Simulation summary

Q: What does PBEsol give for ordered EuFe2As0.5P1.5 (space group Amm2) (using the Eu2Pd4AsP3 cell parameters) (remark: doubtful)?
A: The density of states within about 0.2 eV of the Fermi level is 1.384 states/eV per atom.

Q: What does r2SCAN give for HfFe4Au (space group F-43m)?
A: The net moment is 1.54 μB per atom.

Q: What does PET-OMat-S (machine-learned potential) give for Ca4RuN4 (space group P-1)?
A: The energy of formation is -0.67 eV per atom.

Q: What does r2SCAN give for ordered Si0.5Ge0.5O2 (space group P1) (+1% biaxial strain parallel to (100))?
A: The lowest optical phonon at the zone centre (negative if imaginary) is 63.23 cm⁻¹, the mean electronic relative permittivity is 2.614 and the long-wavelength refractive index (mean over directions) is 1.617.

Task: estimate the r2SCAN+D3(BJ) result for KRb3SeSO6 (space group P3m1).
Answer: highest zone-centre vibration of the computed cell 959.5 cm⁻¹

Q: What does r2SCAN+rVV10 give for SnSe (space group P3m1) ((0001) plane strained biaxially by +2.4%, remaining dimensions unchanged)?
A: The calculated smallest direct gap is 1.033 eV.
Measurements on unstrained SnSe (Pnma) find a smallest direct gap of 1.3 eV.

Q: What does PBEsol give for ordered In0.2Ga0.6Al0.2N (space group R3m) ((0001) plane strained biaxially by +1.6%, remaining dimensions unchanged)?
A: The lowest optical phonon at the zone centre (negative if imaginary) is 68.72 cm⁻¹.

Task: estimate the optB86b-vdW result for VWPd2 (space group Cmmm).
Answer: energy of formation -0.06 eV per atom

Q: What does HSE06 give for Sr2Rh3Zn (space group R-3m) (remark: doubtful: it includes the strain energy of another functional's geometry)?
A: The energy of formation is -0.40 eV per atom.

Q: What does PBEsol give for VO (space group P4/nmm)?
A: The bulk modulus is 246 GPa.

Task: estimate the HSE06 result for LaPdGeN (space group P4/nmm).
Answer: density of states within about 0.2 eV of the Fermi level 0.312 states/eV per atom

Q: What does EV93 give for ordered In0.25Ga0.25Al0.5Sb (space group P-4m2)?
A: The calculated smallest direct gap is 0.842 eV.